GePN3 (Cc) by r2SCAN → ΔEf -0.27 eV atom⁻¹
stannite CdCu₂SiTe₄ by r2SCAN → volume 28.0 A^3/atom
Au₂I₆Te (C2/c, No. 15) by HSE06 → calculated band gap Eg 1.66 eV
BeHfO₃ (R3̄c, No. 167), temperature: 300 by r2SCAN → max. principal κL (300 K, BTE, r2SCAN) 19.11 W m-1 K-1, average LTC at 300 K excluding isotope scattering, from r2SCAN Boltzmann transport calculations 18.80 W m-1 K-1, four-phonon contribution to the total scattering rate of heat-carrying phonons at 300 K (BTE, r2SCAN) 4.0 %, r2SCAN BTE mean free path Λ50 at 50% thermal conductivity accumulation at 300 K 92.1 nm, κ_lat along the a axis at 300 K from the phonon Boltzmann equation in r2SCAN 18.47 W m-1 K-1, b-axis κl at T = 300 K obtained by solving the BTE with the r²SCAN functional 18.47 W m-1 K-1
As2Te2Se (P21), temperature: 600, bands: hse06, carriers: electrons, doping: 19 by strained cells' stresses (r2SCAN+rVV10) → P-wave modulus M as provided to AMSET 37 GPa
L10 NiPd by r2SCAN → site magnetic moment (max.) 0.97 Bohr magnetons, magnetization 0.55 T, Fermi-level spin polarization magnitude 80 %, E(lowest non-FM order) − E(FM) 58 meV per magnetic atom
ClOV (I4/m, No. 87) by r2SCAN+U → bulk modulus B 67 GPa
YIn2SbO7 (Imma) by r2SCAN → net spin moment 0.00 Bohr magnetons per atom